Calculated properties

formula & space group & system & theory & remark & result & lab value \\
\hline
Ta₂ZrSi₂C₅ & P3m1 & - & DFT-r2SCAN & - & average DOS within approximately ±0.2 eV of the Fermi level 0.299 states/eV per atom & - \\
Nb₂PbC & P6₃/mmc & fixed Nb₂GaC cell & r2SCAN+rVV10 & - & average DOS within approximately ±0.2 eV of the Fermi level 0.386 states/eV per atom & - \\
CaPt₃Si & I4mm & - & HISS & - & average DOS within approximately ±0.2 eV of the Fermi level 0.158 states/eV per atom & - \\
CdI2-type palladium ditelluride & - & ε = +2% along [112̄0], all other strain components zero & MS1 & - & average DOS within approximately ±0.2 eV of the Fermi level 0.461 states/eV per atom; mean Fermi speed 6.598 10⁵ m/s; strain energy Es 3.565 meV per atom; uniaxial stress (+ tensile, − compressive) 2.476 GPa & - \\
HfPtAl & P6₃/mmc & - & DFT-PBEsol & - & average DOS within approximately ±0.2 eV of the Fermi level 0.591 states/eV per atom; Hill shear modulus 59.47 GPa; VRH-averaged elastic modulus E 159.6 GPa; elastic constant C11 304.5 GPa; elastic constant C12 132.6 GPa; elastic constant C13 125.8 GPa & - \\
ZrCoZnIn & F4̄3m & - & DFT-PBEsol & - & average DOS within approximately ±0.2 eV of the Fermi level 0.381 states/eV per atom; mean Fermi speed 1.877 10⁵ m/s; Hill shear modulus 43.66 GPa; VRH-averaged elastic modulus E 118.6 GPa; elastic constant C11 168.7 GPa; elastic constant C12 124.2 GPa & - \\
Sc₄BSe₃ & Cmmm & - & r2SCAN+D3(BJ) & - & average DOS within approximately ±0.2 eV of the Fermi level 0.275 states/eV per atom & - \\
LuScIn & P4/nmm & fixed LaScIn cell & vdW-DF-cx & - & average DOS within approximately ±0.2 eV of the Fermi level 1.484 states/eV per atom & - \\
L12 FePt₃ & Pm3̄m & under biaxial strain of +0.8% in the (001) plane & WC & not the ground state & average DOS within approximately ±0.2 eV of the Fermi level 1.153 states/eV per atom; mean Fermi speed 3.014 10⁵ m/s; degree of spin polarisation around EF -38.97 %; highest spin magnetic moment among all atomic sites 3.164 μ_B & unstrained FePt3 (Pm-3m): ordered moment = 3.3 μB (for Fe) \\
ordered HgSe₀.₈Te₀.₂ & R3̄m & - & DFT (LDA) & doubtful & average DOS within approximately ±0.2 eV of the Fermi level 0.460 states/eV per atom & - \\
Ni₂Cu₂Al & I4/mmm & under biaxial strain of -1% in the (001) plane & DFT-r2SCAN & - & average DOS within approximately ±0.2 eV of the Fermi level 0.402 states/eV per atom; strain energy Es 0.683 meV per atom; average in-plane stress (tensile positive) -0.747 GPa & - \\
Zr6AgIn & Pm-3 & - & WC & - & average DOS within approximately ±0.2 eV of the Fermi level 0.949 states/eV per atom & - \\
BaSi₂ (barium disilicide) & P6/mmm & biaxially strained by -3% in the (112̄0) plane, cell otherwise fixed & DFT (LDA) & - & average DOS within approximately ±0.2 eV of the Fermi level 0.546 states/eV per atom; mean Fermi speed 5.527 10⁵ m/s & - \\
Cu3InSnSe2 & R-3m & - & SG4 & - & average DOS within approximately ±0.2 eV of the Fermi level 0.483 states/eV per atom & - \\
ZrAu₂Al & Fm3̄m & - & AM05 & - & average DOS within approximately ±0.2 eV of the Fermi level 0.342 states/eV per atom; mean Fermi speed 7.044 10⁵ m/s & - \\
BaPtZn₂Si & I4mm & - & optB88-vdW & - & average DOS within approximately ±0.2 eV of the Fermi level 0.421 states/eV per atom & - \\
Ni₂CuZn & C2/m & fixed Ir₂CuZn cell & DFT-HSE06 & - & average DOS within approximately ±0.2 eV of the Fermi level 0.291 states/eV per atom; degree of spin polarisation around EF -9.85 %; highest spin magnetic moment among all atomic sites 0.913 μ_B & - \\
Cu (copper) & - & shear strain of +3.6% between the [001] and [110] directions & AM05 & - & average DOS within approximately ±0.2 eV of the Fermi level 0.296 states/eV per atom; mean Fermi speed 10.97 10⁵ m/s; free-carrier plasma energy averaged over all directions 9.152 eV; (ρλ)_avg over directions 6.494 10⁻¹⁶ Ω m²; strain energy Es 4.282 meV per atom; shear stress 3.384 GPa & unstrained Cu (Fm-3m): plasma energy = 9.3 eV (bulk, Drude parameter) \\
Hf₆NiPt & Pm3̄ & - & MS1 & - & average DOS within approximately ±0.2 eV of the Fermi level 1.103 states/eV per atom & - \\
InVSe₂ & P6̄m2 & shear strain of +1.5% between the [0001] and [11̄00] directions & DFT (LDA) & - & average DOS within approximately ±0.2 eV of the Fermi level 0.559 states/eV per atom; mean Fermi speed 3.491 10⁵ m/s & - \\
CuSi & Immm & external pressure of 2.5 GPa & DFT-r2SCAN & - & average DOS within approximately ±0.2 eV of the Fermi level 0.239 states/eV per atom; mean Fermi speed 8.578 10⁵ m/s & - \\
B20 manganese monosilicide & - & - & HISS & - & average DOS within approximately ±0.2 eV of the Fermi level 0.401 states/eV per atom; degree of spin polarisation around EF -54.74 %; highest spin magnetic moment among all atomic sites 3.590 μ_B & ordered moment = 0.4 μB (B20, for Mn, approximate, helical ordered state) \\
Cu3Au-type PtCu₃ & - & - & MS2 & - & average DOS within approximately ±0.2 eV of the Fermi level 0.523 states/eV per atom; mean Fermi speed 5.287 10⁵ m/s & - \\
MgIr₃ & Imm2 & under biaxial strain of -1.5% in the (001) plane & MS-B86bl & - & average DOS within approximately ±0.2 eV of the Fermi level 0.444 states/eV per atom; mean Fermi speed 5.675 10⁵ m/s; strain energy Es 11.18 meV per atom; average in-plane stress (tensile positive) -8.627 GPa & - \\